{"formula": "RuCoLa₂O₈", "sg": "P1̄", "xc": "r2SCAN+U", "ruthenium 4d occupation number per atom": 5.3, "normalized first moment of the occupied Ru 4d projected density of states about the VBM [eV]": -5.22, "oxygen 2p occupation number per atom": 4.7, "normalized first moment of the occupied O 2p projected density of states about the VBM [eV]": -2.64}
{"formula": "IrNpSrO₆", "sg": "P3̄1c", "xc": "r²SCAN", "absolute value of the spin moment μS at the Np site (SOC included) [μ_B]": 1.00, "absolute value of the spin moment μS at the Ir site (SOC included) [μ_B]": 0.40}
{"formula": "ZrCu₄S₄", "sg": "I4̄2m", "xc": "r²SCAN", "electron effective mass [m₀]": 0.77}
{"formula": "C₁₀H₆Br₂Cl₂CuI₂N₂", "sg": "C2/c", "xc": "r2SCAN+rVV10", "VBM offset between the two spin channels [eV]": 0.02, "opposite-spin conduction band edge above the CBM [eV]": 2.11}